formula  symmetry  method  result
B2Ta2W  Cmmm, No. 65  DFT (PBE)  volume 12.3 Å³/atom
F3TlZn  Pm-3m, No. 221  DFT (PBEsol)  volume 13.9 Å³/atom
BaCaCl6Cs2  Fm-3m, No. 225  r²SCAN+rVV10  density 3.04 g/cm³; energy above competing phases 65 meV/atom; cohesive energy 4.04 eV/atom
ZnSO4  I-4  DFT (r2SCAN)  magnetic moment 0.00 μB/atom